Q: What does r²SCAN give for the (Ga_Zn–Li_Zn) defect complex in monoclinic InGaZnO₄ (indium gallium zinc oxide) [P2/m] (cation-ordered cell, minimum-energy defect configuration for every charge state) (remark: not checked against measurements)?
A: The lowest principal elastic dipole moment at charge 0 (positive sign: defect expands the lattice) is -5.6 eV, the intermediate eigenvalue of the elastic dipole tensor in charge state 0 (positive for lattice expansion) is -4.6 eV and the largest principal value of the elastic dipole tensor in charge state 0 (positive for lattice expansion) is -4.2 eV.

Q: What does HSE give for the (C_O–N_O) defect complex in beta-gallium sesquioxide (most stable geometry for each charge state) (remark: not checked against measurements)?
A: The minimum principal component of the elastic dipole tensor, charge state +1, Fermi level at the valence band maximum (positive for expansion) is -1.1 eV, the middle of the three eigenvalues of the elastic dipole P, charge state q = +1, Fermi level pinned at the VBM, P > 0 for expansion is 9.8 eV and the largest principal elastic dipole component, q = +1, Fermi level referenced to and set at the VBM (positive sign for lattice dilation) is 15.6 eV.

Q: What does HSE give for V_Al in theta-aluminum(III) oxide (most stable geometry for each charge state) (remark: a doubtful state; not checked against measurements)?
A: The minimum principal component of the elastic dipole tensor, charge state -3, Fermi level at the valence band maximum (positive for expansion) is -17.6 eV, the middle of the three eigenvalues of the elastic dipole P, charge state q = -3, Fermi level pinned at the VBM, P > 0 for expansion is 2.6 eV and the largest principal elastic dipole component, q = -3, Fermi level referenced to and set at the VBM (positive sign for lattice dilation) is 13.6 eV.

Task: estimate the HSE result for the (Mg_Zr–V_O) defect complex in baddeleyite (zirconium(IV) oxide) (most stable geometry for each charge state) (remark: not checked against measurements).
Answer: lowest principal elastic dipole moment at charge 0 (positive sign: defect expands the lattice) -7.5 eV, intermediate eigenvalue of the elastic dipole tensor in charge state 0 (positive for lattice expansion) -2.5 eV and largest principal value of the elastic dipole tensor in charge state 0 (positive for lattice expansion) 0.7 eV

Q: What does HSE give for the (O_N–O_N) defect complex in cubic BN (boron nitride) [F4̄3m] (most stable geometry for each charge state) (remark: the pair may not be bound; not checked against measurements)?
A: The minimum principal component of the elastic dipole tensor, charge state +2, Fermi level at the valence band maximum (positive for expansion) is 2.9 eV, the middle of the three eigenvalues of the elastic dipole P, charge state q = +2, Fermi level pinned at the VBM, P > 0 for expansion is 3.3 eV and the largest principal elastic dipole component, q = +2, Fermi level referenced to and set at the VBM (positive sign for lattice dilation) is 3.9 eV.

Q: What does r²SCAN give for Na_In in cubic diindium trioxide (most stable geometry for each charge state) (remark: not checked against measurements)?
A: The lowest principal elastic dipole moment at charge 0 (positive sign: defect expands the lattice) is -4.0 eV, the intermediate eigenvalue of the elastic dipole tensor in charge state 0 (positive for lattice expansion) is 2.7 eV and the largest principal value of the elastic dipole tensor in charge state 0 (positive for lattice expansion) is 8.3 eV.

Task: estimate the r²SCAN result for the (Hᵢ–Oᵢ) defect complex in orthorhombic HfO₂ (hafnium(IV) oxide) [Pca2₁] (most stable geometry for each charge state) (remark: not checked against measurements).
Answer: minimum principal component of the elastic dipole tensor, charge state -3, Fermi level at the valence band maximum (positive for expansion) 4.7 eV, middle of the three eigenvalues of the elastic dipole P, charge state q = -3, Fermi level pinned at the VBM, P > 0 for expansion 18.5 eV and largest principal elastic dipole component, q = -3, Fermi level referenced to and set at the VBM (positive sign for lattice dilation) 26.6 eV

Task: estimate the r²SCAN result for interstitial O in beta-Si3N4 [P63/m] (in the lowest form on its migration path) (remark: not checked against measurements).
Answer: lowest principal elastic dipole moment at charge 0 (positive sign: defect expands the lattice) -1.5 eV, intermediate eigenvalue of the elastic dipole tensor in charge state 0 (positive for lattice expansion) 5.8 eV and largest principal value of the elastic dipole tensor in charge state 0 (positive for lattice expansion) 8.1 eV

Q: What does r²SCAN give for the (Fᵢ–Hᵢ) defect complex in diamond cubic elemental silicon [Fd3̄m] (most stable geometry for each charge state)?
A: The lowest principal elastic dipole moment at charge 0 (positive sign: defect expands the lattice) is 5.6 eV, the intermediate eigenvalue of the elastic dipole tensor in charge state 0 (positive for lattice expansion) is 5.6 eV and the largest principal value of the elastic dipole tensor in charge state 0 (positive for lattice expansion) is 16.7 eV.

Task: estimate the DD-r²SCAN result for Si on Al's site next to interstitial N in wurtzite AlN [P63mc] (in its lowest form at each charge) (remark: not checked against measurements).
Answer: lowest principal elastic dipole moment at charge 0 (positive sign: defect expands the lattice) 3.7 eV, intermediate eigenvalue of the elastic dipole tensor in charge state 0 (positive for lattice expansion) 4.0 eV and largest principal value of the elastic dipole tensor in charge state 0 (positive for lattice expansion) 21.1 eV

Task: estimate the r²SCAN result for Siᵢ in 4H-carborundum (most stable geometry for each charge state) (remark: not checked against measurements).
Answer: minimum principal component of the elastic dipole tensor, charge state +2, Fermi level at the valence band maximum (positive for expansion) 16.2 eV, middle of the three eigenvalues of the elastic dipole P, charge state q = +2, Fermi level pinned at the VBM, P > 0 for expansion 16.2 eV and largest principal elastic dipole component, q = +2, Fermi level referenced to and set at the VBM (positive sign for lattice dilation) 18.0 eV

Q: What does RPBE give for Mn_Al in theta-copper dialuminide [I4/mcm] (remark: not checked against measurements)?
A: The P_min, lowest principal value of the elastic dipole tensor P_ij (P > 0 for expansion) is -2.7 eV, the median of the three elastic dipole tensor eigenvalues (positive when the crystal tends to expand) is -1.7 eV and the largest eigenvalue of the defect force-dipole tensor (positive when the defect expands the lattice) is 0.3 eV.

Task: estimate the HSE result for the (F_O–N_O) defect complex in monoclinic HfZrO₄ (hafnium zirconate) [Pc] (chemically ordered alloy, most stable configuration at every charge state) (remark: not checked against measurements).
Answer: minimum principal component of the elastic dipole tensor, charge state +2, Fermi level at the valence band maximum (positive for expansion) 4.6 eV, middle of the three eigenvalues of the elastic dipole P, charge state q = +2, Fermi level pinned at the VBM, P > 0 for expansion 8.2 eV and largest principal elastic dipole component, q = +2, Fermi level referenced to and set at the VBM (positive sign for lattice dilation) 11.4 eV

Q: What does r²SCAN give for Al on Ir's site next to a vacancy of Ir in fcc Ir [Fm-3m] (in the lowest form on its migration path) (remark: the same calculation in PBEsol missed its lab check)?
A: The P_min, lowest principal value of the elastic dipole tensor P_ij (P > 0 for expansion) is -13.8 eV, the median of the three elastic dipole tensor eigenvalues (positive when the crystal tends to expand) is -13.4 eV and the largest eigenvalue of the defect force-dipole tensor (positive when the defect expands the lattice) is -12.4 eV.

Q: What does GGA-PBEsol give for the (Sn_Ga–V_Ga) defect complex in wurtzite gallium mononitride (minimum-energy geometry along the jump path) (remark: a rival form or path lies close; not checked against measurements)?
A: The minimum principal component of the elastic dipole tensor, charge state -2, Fermi level at the valence band maximum (positive for expansion) is 8.2 eV, the middle of the three eigenvalues of the elastic dipole P, charge state q = -2, Fermi level pinned at the VBM, P > 0 for expansion is 9.1 eV and the largest principal elastic dipole component, q = -2, Fermi level referenced to and set at the VBM (positive sign for lattice dilation) is 12.8 eV.

Q: What does DD-r²SCAN give for Zr_La in A-type lanthanum sesquioxide (most stable geometry for each charge state) (remark: not checked against measurements)?
A: The minimum principal component of the elastic dipole tensor, charge state +1, Fermi level at the valence band maximum (positive for expansion) is -11.4 eV, the middle of the three eigenvalues of the elastic dipole P, charge state q = +1, Fermi level pinned at the VBM, P > 0 for expansion is -9.3 eV and the largest principal elastic dipole component, q = +1, Fermi level referenced to and set at the VBM (positive sign for lattice dilation) is -4.6 eV.